Computed values

monoclinic TiTa6Mo2 [No. 12] / r2SCAN meta-GGA / quadrupole coupling size (Mo): 1.38 MHz / highest NQR line (Mo): 0.410 MHz
Cd(SH)Cl [Pmn21] / r2SCAN meta-GGA / nearest neighbours (H–S): 1.35 Å / nearest neighbours (H–Cl): 2.52 Å / nearest neighbours (Cd–S): 2.64 Å
orthorhombic Cr3Mn3B8 [No. 25] / r2SCAN meta-GGA / mean Bader charge (Cr): 0.86 e / mean Bader charge (Mn): 0.89 e / mean Bader charge (B): -0.65 e
hexagonal Hf6In2Al [No. 189] / r2SCAN meta-GGA / states at the Fermi level per eV per atom of its element (Hf 5d): 0.74 / states at the Fermi level per eV per atom of its element (In 5s): 0.017 / states at the Fermi level per eV per atom of its element (In 5p): 0.16 / states at the Fermi level per eV per atom of its element (Al 3p): 0.13
tetragonal Ni15Zn4Al [No. 123] / r2SCAN + SOC / magnetic anisotropy constant: -0.061 MJ/m³ / magnetic anisotropy energy: -0.0056 meV per magnetic atom / spin magnetisation: 0.35 T
tetragonal DyRh2Ge2 [No. 139] / r2SCAN meta-GGA / mean Bader basin volume (Dy): 16.6 Å³ / mean Bader basin volume (Rh): 18.4 Å³ / mean Bader basin volume (Ge): 16.6 Å³
cubic BaSrZrSnO6 [No. 216] / r2SCAN meta-GGA / mean Bader charge (Ba): 1.58 e / mean Bader charge (Sr): 1.65 e / mean Bader charge (Zr): 2.65 e / mean Bader charge (Sn): 2.58 e / mean Bader charge (O): -1.41 e
orthorhombic Ba2InGe [No. 38] / r2SCAN meta-GGA / electrons per atom (filled shells, Ge 4s): 1.6 / band centre from the Fermi level (filled shells, Ge 4s): -7.69 eV / electrons per atom (filled shells, Ge 4p): 3.7 / band centre from the Fermi level (filled shells, Ge 4p): -1.43 eV
orthorhombic RbFeF4 [No. 59] / r2SCAN+U shifted to the HSE06 gap / refractive index at 589 nm (along a): 1.53 / refractive index at 589 nm (along b): 1.53 / refractive index at 589 nm (along c): 1.57
CaMg4Si3 [P4/mmm] / r2SCAN meta-GGA / elastic constant (C11): 121 GPa / elastic constant (C12): 19.3 GPa / elastic constant (C13): 30.6 GPa / elastic constant (C33): 129 GPa / elastic constant (C44): 37.7 GPa / elastic constant (C66): 32.8 GPa
orthorhombic ZrMnFe [No. 38] / r2SCAN meta-GGA / states at the Fermi level per eV per atom of its element (Zr 4d): 0.53 / states at the Fermi level per eV per atom of its element (Mn 3d): 0.51 / states at the Fermi level per eV per atom of its element (Fe 3d): 0.44
FeIrSb6 [C2/m] / r2SCAN+rVV10 / magnetic moment: 0.0 μB/atom
orthorhombic NdPtGe2 [No. 71] / r2SCAN meta-GGA / plasma frequency: 3.39 eV / rms Fermi velocity: 5.44 ×10⁵ m/s / resistivity times mean free path: 25.3 ×10⁻¹⁶ Ω m² / lowest plasma frequency: 2.46 eV / highest plasma frequency: 4.01 eV / resistivity times mean free path along best axis: 19.1 ×10⁻¹⁶ Ω m²
monoclinic CrPSeS3 [No. 12] / r2SCAN+rVV10 / bulk over shear modulus: 1.54 / longitudinal sound speed: 4.13 km/s / transverse sound speed: 2.44 km/s / mean sound speed: 2.70 km/s / Debye temperature: 290 K / minimum lattice thermal conductivity: 0.65 W/(m K)
cubic Pd13Te3 [No. 227] / r2SCAN meta-GGA / absorption of a small sphere in water (400 to 700 nm): 20 μm²/μm³ / absorption of a small sphere in water (700 to 1350 nm): 5.6 μm²/μm³
triclinic C10H18Cu3N4O16P4 [No. 2] / r2SCAN+rVV10 / magnetisation: 0.023 T